DFT results

K in Im-3m, r2SCAN structure / DFT-PBEsol / Sharvin conductance per unit area through the (001) plane: 0.328 ×10¹⁵ S/m² / Sharvin conductance per unit area through the (110) plane: 0.327 ×10¹⁵ S/m² / Sharvin conductance per unit area through the (111) plane: 0.328 ×10¹⁵ S/m²
noncrystalline SiO2 surface with 4.1 OH per 100 Å², etch step (*O)Si(OH)3 + H3PO4(g) → *OH + Si(OH)3(OPO(OH)2)(g) (H3PO4 breaking the last Si-O back bond; once the site has reacted with 2 H2O), Si site with initial Si-O bond lengths of 1.61, 1.61, 1.63 and 1.65 Å, cleavage of the 1.63 Å bond, 1.45 nm² surface cell / transition-state theory on RPBE//r2SCAN+rVV10 (remark: r2SCAN+rVV10 missed its lab check on barriers; a higher saddle may lie on the way; one patch of a glass that a learned potential made; one site of one small amorphous model; the products lie above the transition state; the surface is metastable, as it has a lower form) / log10 of the reaction rate per free site in s⁻¹ from the gas phase at 1 Torr and 600 °C: -15.2 / log10(k/s⁻¹) for barrier crossing from the adsorbed state at 25 °C: -30.8 / log10(k/s⁻¹) for barrier crossing from the adsorbed state at 250 °C: -12.9 / log10(k/s⁻¹) for barrier crossing from the adsorbed state at 600 °C: -3.5
the aqueous cleavage of the Si-Si bond of SiH2(OH)-Si(SiH3)3 (a cluster model of silicon) by OH⁻, 3 further explicit waters, etchant at 1 mol/L, associative path / PBE0-D3(BJ)/SMD//B3LYP-D4 (remark: this method missed its lab check) / Gibbs free energy of association of the separated reactants into the reactant complex at 25 °C: -21.7 kJ mol⁻¹ / ΔG‡(TS1) vs. separated reactants (Si–O formation, 25 °C): 42.5 kJ mol⁻¹ / Gibbs free energy of the first intermediate (adduct) relative to the separated reactants at 25 °C: 3.1 kJ mol⁻¹ / G(INT2) − G(separated reactants) at 25 °C (bond broken, new group on the center): -40.4 kJ mol⁻¹ / ΔG(separated reactants → H-transfer TS3) at 25 °C: -21.8 kJ mol⁻¹ / free energy of the product complex with respect to the isolated reactants at 25 °C: -72.5 kJ mol⁻¹
sinoite (disilicon dinitride oxide), V_Si-F_O associate, charge -2, spin 1/2, about C1 symmetry, nucleus: N with 2 Si at 1.62 Å, 3.11 Å from the atom with the most spin / r2SCAN on HSE06 geometries (remark: in a test radical the isotropic part was over 25% off the all-electron value) / ¹⁴N isotropic hyperfine coupling constant: 10.3 MHz / b(¹⁴N) in A∥ = a + 2b: 2.09 MHz
wurtzite-structure AlN containing 4.17 at.% zinc and 2.08 at.% tantalum relative to total cations, zero external stress, random alloy modelled by one Al45Zn2TaN48 SQS / DFT-PBEsol (remark: the same calculation in HSE06 missed its lab check) / theoretical E_g (counting any defect levels): 2.9 eV
HF attack on SiH3-OH in water with cleavage of the Si-O bond, 3 additional explicit water molecules, 1 M etchant, associative mechanism / LC-ωPBE-D3(BJ)/SMD//B3LYP-D4 (remark: this method missed its lab check; the change with temperature is unreliable) / log10 k (Eyring, per bond, k in s⁻¹, 80 °C, 1 M etchant): 3.7
rutile cell of 8 TiO2 formula units with 1 Ti replaced with Sr and 2 H inserted interstitially, lowest in energy of the arrangements tried, relaxed to σ_ij = 0, Cm space group, indexed on the ideal rutile cell with a ≤ b / DFT (LDA) (remark: the same calculation in r2SCAN+rVV10 missed its lab check; the rutile cell is partly reconstructed; functionals disagree on how polar it is; one mode may be slightly unstable; undoped rutile TiO2 comes out much too soft) / soft-mode frequency along the a axis: 204 cm⁻¹ / soft-mode frequency ω_s in the b direction: 214 cm⁻¹ / frequency of the c-polarised soft phonon: 83 cm⁻¹ / proportion of the ionic dielectric response along a arising from the soft phonon: 0.25 / soft-mode fraction of the ionic dielectric tensor component ε_ion,bb: 0.48 / ratio of the soft-mode dielectric strength to the ionic permittivity along c: 0.11
Mo_4/β-Si3N4(0001) (bare surface), most favorable stacked or standing-up configuration / r2SCAN+rVV10 (remark: an atom lies within the surface; the surface is metastable, as it has a lower form) / smallest Mo-Mo separation within the cluster: 2.36 angstrom / closest contact with a surface N atom: 2.11 angstrom / Bader charge transfer from the cluster to the support (positive when the cluster loses electrons): 2.52 e / total Hirshfeld spin moment of the cluster: 0.0 Bohr magnetons / cluster/support interaction energy with the isolated cluster kept at its adsorbed geometry (positive for attraction): 13.84 eV
amorphous TiO2 with 4.1 OH per nm², full inhibitor layer of pyridine (bound by pyridine + H* → C5H6N*), 1.46 nm² cell, 1.4 molecules per nm² / rev-vdW-DF2//r2SCAN+rVV10 (remark: r2SCAN+rVV10 missed its lab check on layers' densities and losses; one more molecule would fit; one patch of a glass that a learned potential made) / mean reaction energy, ΔE_rxn, per molecule: -1.18 eV / reaction energy for refilling the vacancy left by the most weakly bound molecule: -0.97 eV
hafnium nitride in Fm-3m, cubic, Ta impurity, rich limits from the elemental reference phases or the onset of spontaneous vacancy formation, neglecting secondary compound phases / DFT-r2SCAN (remark: this method missed its lab check) / Q (V_Hf mechanism, equilibrium, Hf-rich, from the most stable site): 5.39 eV / N-rich equilibrium activation enthalpy of diffusion via V_Hf, with its most stable site as the zero of energy: 4.51 eV
gaseous Ni(CO)3(PH3)⁻, doublet, in loosely held pieces, anion of: tricarbonyl(phosphine)nickel / ωB97X-D3(BJ) / closest Ni-C distance: 1.767 angstrom / Ni-P internuclear distance: 3.439 angstrom
In_Ir in IrSi(011) (Si-terminated, site depth 0.8 Å), lattice parameters b < a < c, In moves off the lattice site on relaxation / rev-vdW-DF2 (remark: this method missed its lab check on pure metals; reference state: a whole plane shifted sideways, so it may depend on the slab's size) / impurity segregation energy, E(this site) − E(same site type 3.5 Å deep): -1.38 eV
gaseous Co(C2H4)⁺, cation of: (ethylene)cobalt / ωB97M-V//ωB97X-D3(BJ) / multiplicity of the electronic ground state: 3
indium gallium zinc oxide in R3m, rhombohedral, S_O center, at the 3a Wyckoff position with 1 Ga + 3 Zn neighbours, average distance 1.98 Å / r2SCAN with HSE06 band edges / ZPL energy for electron capture by the +1 charge state: 2.08 eV / reorganization energy for electron capture by the q = +1 defect: 0.47 eV / average phonon energy for electron capture in charge state +1: 56 meV / lower bound on the Huang–Rhys factor S for electron capture in charge state +1: 8.5 / classical barrier for nonradiative electron capture in the +1 charge state: 1.37 eV / emission linewidth at 300 K for electron capture by the +1 charge state: 0.43 eV
gaseous Rh(thd)(CO)2, name: dicarbonyl(2,2,6,6-tetramethyl-3,5-heptanedionato)rhodium / r2SCAN-D4//ωB97X-D3(BJ) (remark: not checked against measurements) / vertical IE: 8.04 eV / adiabatic ionisation energy: 7.97 eV / adiabatic electron affinity: 0.85 eV / anion vertical detachment energy: 1.91 eV
dissociative electron attachment to gas-phase (CF3)2C=CH2 giving F⁻ + CF3C(CF2)CH2, parent molecule: hexafluoroisobutene / CCSD(T)//ωB97X-D3(BJ) (remark: not checked against measurements) / reaction threshold energy from thermochemistry at 0 K: 1.59 eV
CH3CH2CH2(ads) → CH3CHCH2(ads) + H(ads) on Si-terminated NbSi2(10-12) / rev-vdW-DF2 (remark: this method missed its lab check) / activation energy from the adsorbed reactant: 1.39 eV
gas-phase DEA reaction e⁻ + SnH → Sn⁻ + H / ωB97M-V//ωB97X-D3(BJ) (remark: not checked against measurements) / reaction threshold energy from thermochemistry at 0 K: 1.44 eV
the reaction SiH3Cl* → SiH3* + Cl* on Ni-terminated δ-Ni2Si(100) (axes b < a < c) / rev-vdW-DF2 (remark: the barrier may be too low, as DFT didn't follow the whole path; it probably has a faster way to split) / d_TS(Si-Cl), breaking bond: 3.14 angstrom / imaginary frequency of the transition state (magnitude, rigid slab): 51 cm⁻¹ / q_ads(TS), net Bader charge: -0.32 e / zero-point energy correction to the forward activation energy: -0.03 eV
wurtzite Al0.67Sc0.33N alloyed with B at 8.33% of the cation sites, (0001)-oriented film at 0% epitaxial strain, biaxial, one Al28Sc16B4N48 special quasirandom structure, uniform switching through the hexagonal layered (h-BN-type) phase / DFT-PBEsol (remark: not checked against measurements) / barrier height for polarization switching: 162.5 meV per formula unit / energy of the polarization-reversed state with respect to the starting state, for a fixed dopant arrangement: 19.7 meV per formula unit
CH3N(ads) → CH3(ads) + N(ads) on Al-terminated RuAl(100) / rev-vdW-DF2 (remark: this method missed its lab check) / activation energy from the adsorbed reactant: 1.76 eV
unsupported (010) nanosheet comprising 6 cationic layers of m-HfO2 (P21/c), H2O coverage of 4 per 26 Å² on each side / LDA on r2SCAN+rVV10 geometries (remark: the same calculation in r2SCAN+rVV10 missed its lab check) / γ_surf (mean of both faces, relative to the crystal and free H2O at 0 K): -1.8 J/m2 / E_ads per H2O on the clean slab (negative if exothermic): -1.449 eV
gas-phase dissociative electron attachment e⁻ + MoO(Me-amd) → MoO⁻ + Me-amd, Me-amd: N,N'-dimethylacetamidinato / B2GP-PLYP-D3(BJ)//ωB97X-D3(BJ) (remark: not checked against measurements; a ground state's spin is unsure) / reaction threshold energy from thermochemistry at 0 K: 3.78 eV
amorphous In-Ga-Zn oxide (In:Ga:Zn = 1:1:4), Zn atom (bonded to 3 O; to 4 O without the defect; 3.81 Å from the defect) at an O vacancy holding one H (charge +1; as H on metal; the missing O was bonded to 1 In and 2 Zn; nearest metals Zn at 1.8 Å, In at 2.0 Å, Zn at 3.0 Å, Zn at 3.1 Å and Ga at 3.1 Å) / HSE06 on r2SCAN geometries (remark: such values missed their lab check; a learned potential made the glass) / electric quadrupole interaction constant C_Q(⁶⁷Zn): 54.5 MHz
gas-phase ion-pair dissociation e⁻ + NbCl4 → NbCl3⁺ + Cl⁻ + e⁻ / r2SCAN-D4//ωB97X-D3(BJ) (remark: not checked against measurements) / reaction threshold energy from thermochemistry at 0 K: 8.54 eV
O-precovered Ru(0001) (0.25 ML, hcp sites, 2×2), B atom (bonded to 3 C, and to O of the surface) of intact adsorbed BMe3, surface coverage 0.99 nm⁻² / r2SCAN on r2SCAN+rVV10 geometries / atoms-in-molecules (AIM) charge on B in the ground state: 2.01 e / Bader charge of B with the core hole (hole charge included): 0.41 e / extra electrons in the adsorbate's Bader volumes with the core hole relative to the ground state (overestimate of charge transfer): 0.58
amorphous indium gallium zinc oxide with an atomic ratio of In:Ga:Zn = 3:2:1, Ga atom (bonded to 4 O at 1.79 to 1.86 Å), non-defective cell, melt-quench realization 2 / r2SCAN with semicore states (remark: such values missed their lab check; a learned potential made the glass; the sign means little, as η is near 1) / ⁷¹Ga C_Q: 14.6 MHz
the gas-phase dissociative ionization e⁻ + Nb(vinyl)F4 → Nb(vinyl)F3 + F⁺ + 2 e⁻ / B2GP-PLYP-D3(BJ)//ωB97X-D3(BJ) (remark: not checked against measurements) / reaction threshold energy from thermochemistry at 0 K: 22.73 eV
a shorted capacitor of polar (Pca21) Hf0.5Zr0.5O2 (001) between W(110) electrodes, 8 cation planes thick, ordered alloy, bcc W strained to fit the film, abrupt single-domain model, polarization counted from cubic fluorite, with 1/2 O removed and 1/2 N added for each outermost cation at its top interface, polarized toward the top interface / r2SCAN+rVV10 (remark: not checked against measurements) / electron barrier shift ΔΦ_e at the upper interface (nonstoichiometric minus stoichiometric): -0.68 eV
Si3N4/Al0.25Ga0.75N (polar faces), N dangling bond (backed by two Si) (charge -1; 3.2 Å into the amorphous Si3N4 from the interface at the metal face (0001) of Al0.25Ga0.75N; nearest its centre are N at 0.0 Å, Si at 1.7 Å and Si at 1.7 Å) in a stack / PBEsol on HSE06 geometries (remark: atoms' shifts narrowly missed their lab check; one small model of the interface; the defect has rebonded away from its first site) / initial-state contribution to the defect-induced N 1s binding-energy shift of an atom 0.0 Å from the defect's center: -0.60 eV / defect-induced Si 2p core-level binding energy shift (initial-state approximation, mean of 2 atoms at 1.7 Å from the defect centre): -0.42 eV / initial-state contribution to the defect-induced Si 2p binding-energy shift of an atom 1.8 Å from the defect's center: -0.79 eV / initial-state contribution to the defect-induced N 1s binding-energy shift of an atom 2.4 Å from the defect's center: -0.63 eV / initial-state contribution to the defect-induced N 1s binding-energy shift of an atom 2.5 Å from the defect's center: -0.75 eV / initial-state contribution to the defect-induced N 1s binding-energy shift of an atom 2.8 Å from the defect's center: -0.33 eV
substitutional nitrogen at the O site in the 180° polarization domain wall lying on (010) in Pca2_1 Hf0.5Zr0.5O2, with the tetragonal pattern reversed and the polar layers in register, which is locally Pbca, cations ordered in planes that alternate along c, at +1% biaxial strain across the polar axis, charge -1, defect at (0.25, 0.75, 0.25) of the non-polar parent's cell, 3-fold O site, one defect per 53 Å² of wall, wall moving with oxygen crossing the cation plane / r2SCAN on r2SCAN+rVV10 geometries (remark: not checked against measurements) / total barrier to moving the same area of domain wall with no defect present: 0.820 eV
gaseous WH2F, name: fluorodihydridotungsten / ωB97M-V without VV10//ωB97X-D3(BJ) / permanent dipole moment (PDM): 1.23 D